{"formula": "trigonal GeSi₃", "sg": "P3m1", "xc": "SCAN", "theoretical smallest direct gap [eV]": 1.023}
{"formula": "rhombohedral AlBN₂", "sg": "R3m", "case": "ε_biax = +0.8% in the (0001) plane", "xc": "r2SCAN meta-GGA", "theoretical smallest direct gap [eV]": 4.555}
{"formula": "cadmium(II) telluride", "case": "ε_biax = +2% in the (001) plane", "observed": "unstrained CdTe (sphalerite, F-43m): band gap 1.5 eV (at Γ)", "xc": "B3LYP", "theoretical smallest direct gap [eV]": 1.699}
{"formula": "antifluorite Mg2Ge", "sg": "Fm-3m", "observed": "smallest direct gap 1.6 eV (fluorite, Γ15 to Γ1 transition, from optical spectra)", "xc": "GW (G0W0@PBE)", "theoretical smallest direct gap [eV]": 1.786}
{"formula": "tetragonal GeSi₅", "sg": "I4̄m2", "xc": "HSE06@PBE", "theoretical smallest direct gap [eV]": 1.158}
{"formula": "cubic diamond (carbon)", "case": "at p = 12 GPa", "observed": "C (diamond, Fd-3m) at ambient pressure: smallest direct gap 7.5 eV (approximate)", "xc": "GW (G0W0@PBE)", "theoretical smallest direct gap [eV]": 7.525}
{"formula": "zinc-blende BeS", "sg": "F-43m", "xc": "HSE06@PBE", "theoretical smallest direct gap [eV]": 6.834}
{"formula": "wurtzite AlN", "sg": "P63mc", "observed": "band gap 6.2 eV (wurtzite, 300 K, direct)", "xc": "r2SCAN meta-GGA", "theoretical smallest direct gap [eV]": 4.894}